Compound; Space group; Theory; Remark; net magnetic moment μ [Bohr magnetons per atom]; experiment
RhSbSe; P213; r²SCAN; -; 0.0; -
tetragonal Cd3BeTe4; I-42m; r²SCAN; -; 0.0; -
monoclinic KCaBiCl6; P21; HSE06; -; 0.0; -
trigonal Sc2MoO6; P321; r2SCANh; -; 0.0; -
tetragonal barium triselenide (BaSe3); P-421m; HSE06; -; 0.0; -
orthorhombic NaHo4S5; Immm; r²SCAN; 4f moments left out; 0.0; -
CaBeTe2; I-42d; r²SCAN; -; 0.0; -
Mg3Ge9B36C; R3m; r²SCAN; -; 0.0; -
tetragonal BaMg2In2; I4/mmm; r2SCAN+rVV10; -; 0.0; -
monoclinic Ta2Nb5W5; C2/m; r²SCAN; -; 0.0; -
orthoferrite SmFeO3; Pnma; r2SCAN+U; 4f moments left out; 0.0; saturation moment per atom = 0.0082 μB (orthoferrite, in a saturating field, weak ferromagnetic moment of canted antiferromagnet)
CsRbSnS3; C2/m; r2SCAN+rVV10; -; 0.0; -
trigonal K2Cd3GeAs4; P-3m1; r²SCAN; -; 0.0; -
tetragonal SrCuSF; P4/nmm; r2SCAN+rVV10; -; 0.0; -
cubic sodium peroxide (NaO); Pm-3m; r²SCAN; -; 0.5; -
Zr5Co4Ni; P4/mmm; r²SCAN; -; 0.0; -
Cu2HgGeSeS3; Cm; r²SCAN; -; 0.0; -
orthorhombic gadolinium chromite; -; r2SCAN+U; the magnetic order is undecided; 0.0; -
monoclinic As2TeSe2; C2/m; rev-vdW-DF2; -; 0.0; -
monoclinic ScVO2(SeO3)2; P21/c; HSE06; -; 0.0; -
FeSi-type ruthenium monosilicide; -; PBE0; -; 0.0; -
monoclinic KNbOI4; C2; HSE06; -; 0.0; -
monoclinic V3O2Te4; C2/m; r²SCAN; the magnetic order is undecided; 0.6; -
tetragonal ZnNi2O4; I41/a; r2SCAN+U; -; 0.3; -
trigonal Ta3W2Os; P-3m1; r²SCAN; -; 0.0; -
triclinic Na2LiMn(CO3)(PO4); P1; r2SCAN+U; -; 0.0; -
orthorhombic Ti3C; Immm; r²SCAN; -; 0.0; -
hexagonal La6ZnSi2; P-62m; r²SCAN; -; 0.0; -
tetragonal ScPd5Sb; P4/mmm; r²SCAN; -; 0.0; -
Bi2SnSe4; R-3m; HSE06+D3; -; 0.0; -
tetragonal Ni3RhGa4; P4/mmm; GGA-PBEsol; -; 0.0; -
Ge2Te3; P-31m; HSE06; -; 0.0; -